Simulation summary

Compound; Case; Method; Result
Mo(PhEt) adsorbed on Mo(111); PhEt: ethylbenzene; rev-vdW-DF2; "shortest adsorbate-surface Mo-Mo bond length 2.60 Å; maximum C–C bond distance in the adsorbate 1.53 Å; length of the longest Mo-C bond within the adsorbed species 2.35 Å"
Mo(HN(CH3)2)(N(CH3)2)N adsorbed on Mo/N-terminated β-Mo2N(001); -; rev-vdW-DF2; "shortest adsorbate-surface Mo-Mo bond length 2.46 Å; shortest interfacial N–Mo bond, adsorbate N to surface Mo 2.10 Å; length of the longest Mo-N bond within the adsorbed species 2.26 Å; length of the longest C-N bond within the adsorbed species 1.49 Å"